Computed values

Q: What does LDA give for a chlorine atom occupying a sulfur lattice site (ClS) in Y2SiS (I4_1/amd) (x_Cl = 10%)?
A: The density of states N(E) averaged over approximately E_F ± 0.4 eV is 0.242 states/eV per atom.

Q: What does N12 give for IrGe4 (P3_121)?
A: The density of states N(E) averaged over approximately E_F ± 0.4 eV is 0.253 states/eV per atom.

Task: estimate the optPBE-vdW result for a neutral Sr vacancy in SrRuCuO5 (C2/c) (32-atom cell).
Answer: density of states N(E) averaged over approximately E_F ± 0.4 eV 0.604 states/eV per atom

Q: What does r²SCAN+rVV10 give for a sulfur atom occupying a fluorine lattice site (SF) (2-fold site) in PdAgF4 (C2/c) (1 of 16 replaced)?
A: The density of states N(E) averaged over approximately E_F ± 0.4 eV is 0.413 states/eV per atom.

Task: estimate the PBEsol result for Sb substituting for Sn in Au3SnP7 (P21/m) (1 in 4).
Answer: density of states N(E) averaged over approximately E_F ± 0.4 eV 0.131 states/eV per atom

Task: estimate the r²SCAN+SOC result for a neutral ruthenium self-interstitial (Ru_i) in La8RuIrPt2 (P2/m) (supercell size: 24 atoms).
Answer: density of states N(E) averaged over approximately E_F ± 0.4 eV 0.830 states/eV per atom

Task: estimate the HSE06 result for Y6Bi2Sb3Te (P-1).
Answer: density of states N(E) averaged over approximately E_F ± 0.4 eV 0.184 states/eV per atom

Q: What does HSE06 give for a boron atom occupying a phosphorus lattice site (BP) in BaPdP (P2_13) (1 of 16 replaced)?
A: The density of states N(E) averaged over approximately E_F ± 0.4 eV is 0.340 states/eV per atom.

Q: What does r²SCAN+D4 give for a neutral hydrogen interstitial defect (H_i) in CaZn (Cmcm) (supercell size: 24 atoms)?
A: The density of states N(E) averaged over approximately E_F ± 0.4 eV is 0.676 states/eV per atom.

Task: estimate the r2SCAN result for an antimony atom occupying a silicon lattice site (SbSi) (site 4 of 5) in MoSi5C6 (P3m1) (1 of 20 replaced).
Answer: density of states N(E) averaged over approximately E_F ± 0.4 eV 0.206 states/eV per atom

Task: estimate the r²SCAN+SOC result for Ge substituting for P (6-fold site) in SrHfP2 (R3m) (1 in 14).
Answer: density of states N(E) averaged over approximately E_F ± 0.4 eV 0.207 states/eV per atom

Task: estimate the r2SCAN result for a magnesium atom occupying a zinc lattice site (MgZn) (8-fold site) in Au5AgZn4 (P4/mmm) (1 of 16 replaced).
Answer: density of states N(E) averaged over approximately E_F ± 0.4 eV 0.233 states/eV per atom